Simulation summary

According to LDA, D019 MgCd3 has an electronic density of states near the Fermi level (within about 0.2 eV) of 0.282 states/eV per atom. According to RPBE, the (010) surface of TiVO4 (Cmmm) (9.8 Å film) has an electronic density of states near the Fermi level (within about 0.2 eV) of 0.332 states/eV per atom, a spin polarisation in the vicinity of the Fermi level of 99.95 % and a largest atomic spin magnetic moment of 1.337 μB. According to PBEsol, Fe2O3 (R-3c) (remark: doubtful: the average over energy may be far from the value at the Fermi level itself, and can even change the other way) has an electronic density of states near the Fermi level (within about 0.2 eV) of 0.777 states/eV per atom. At the LDA level, the (100) face of BaAgNiP2 (I-4m2, #119) (film thickness 6.2 Å) shows an electronic density of states near the Fermi level (within about 0.2 eV) of 0.597 states/eV per atom. At the BLYP level, CaMnSn (P4/nmm, #129) (remark: not the ground state) shows an electronic density of states near the Fermi level (within about 0.2 eV) of 0.863 states/eV per atom, a spin polarisation in the vicinity of the Fermi level of -19.53 % and a largest atomic spin magnetic moment of 3.349 μB. At the r2SCAN+rVV10 level, CoNi2Al3 (P-3m1, #164) shows an electronic density of states near the Fermi level (within about 0.2 eV) of 0.642 states/eV per atom. At the PBEsol level, the (11-20) face of NiCu (P-6m2, #187) (film thickness 6.2 Å) shows an electronic density of states near the Fermi level (within about 0.2 eV) of 1.085 states/eV per atom. According to PBE+rVV10L, the (100) face of CuBiOTe (P4/nmm, #129) (film thickness 4.0 Å) (remark: doubtful) has an electronic density of states near the Fermi level (within about 0.2 eV) of 0.123 states/eV per atom.